Calculated properties

Formula, Space group, Theory, Result
Sr₂MgAg, #123, r2SCAN, spectral position of the reflectivity minimum 660 nm; dip reflectivity R_dip 41 %
Ta₂NiPt, #99, r2SCAN, average Bader volume of Ta 14.9 Å³; average Bader volume of Ni 12.9 Å³; average Bader volume of Pt 19.3 Å³
Mg(H₂PO₄)₂·2H₂O, #14, r²SCAN+rVV10, average Mg Bader charge 1.79 e; average H Bader charge 0.66 e; average P Bader charge 3.89 e; average O Bader charge -1.48 e
RbK₂LuV₂O₈, #164, r2SCAN, electron density-of-states effective mass 2.8 m₀; effective DOS Nc (T = 300 K) 1.2e+20 cm^-3; energy separation between the two lowest conduction bands 0.00 eV; effective mass of a hole (m*h) 5.3 m₀; hole density-of-states effective mass 12 m₀; effective density of states for holes at room temperature 1.1e+21 cm^-3